{"formula": "majindeite (Mg₂Mo₃O₈)", "case": "(112̄0)-oriented surface", "xc": "r2SCAN+U", "valence band maximum below the vacuum level [eV]": 6.0}
{"formula": "calcite-type GaBO3", "sg": "R-3c", "case": "(10-14) surface", "xc": "r2SCAN", "valence band maximum below the vacuum level [eV]": 7.8}
{"formula": "CoSbS", "sg": "P213", "case": "(100) surface, no spin", "xc": "r2SCAN", "valence band maximum below the vacuum level [eV]": 5.0}
{"formula": "Sr₂InF₇(1 0 2) slab", "sg": "P2₁/c, no. 14", "xc": "r2SCAN", "valence band maximum below the vacuum level [eV]": 8.6}
{"formula": "calcium bismuth tantalate(1 0 5) slab", "sg": "I4/mmm, no. 139", "xc": "r2SCAN", "valence band maximum below the vacuum level [eV]": 6.5}
{"formula": "Na₄CrO₅(1 3 0) slab", "sg": "I4, no. 79", "case": "treated as non-magnetic", "xc": "r2SCAN", "valence band maximum below the vacuum level [eV]": 3.7}
{"formula": "Mg₂ZnO₃(1 0 3) slab", "sg": "Immm, no. 71", "xc": "r2SCAN", "valence band maximum below the vacuum level [eV]": 5.0}
{"formula": "Y₃GaO₆(1 1 0) slab", "sg": "Cmc2₁, no. 36", "xc": "r2SCAN", "valence band maximum below the vacuum level [eV]": 5.6}